Calculated properties

O vacancy with 2 N in place of 2 O beside it near the interface of orthorhombic HfO2(100) on amorphous SiO2, 0.7 Å into the orthorhombic HfO2 from interface 1 / r2SCAN meta-GGA (remark: one site in one model; a metastable level in HSE06; involves a charge at which two N have bonded as N2 or its anion; includes a wider rearrangement of the stack; its depth differs with its charge; the same calculation in HSE06 missed its lab check) / E(+6/+5) − Ev, orthorhombic HfO2 0.96 eV
O vacancy near the interface of orthorhombic HfO2(100) on amorphous Al2O3, 5.8 Å into the orthorhombic HfO2 from interface 2, at a site bonded to 3 Hf / r2SCAN meta-GGA (remark: one site in one model; the same calculation in HSE06 missed its lab check) / E(+2/+1) − Ev, orthorhombic HfO2 2.88 eV / E(+1/0) − Ev, orthorhombic HfO2 3.39 eV / E(0/-2) − Ev, orthorhombic HfO2 4.56 eV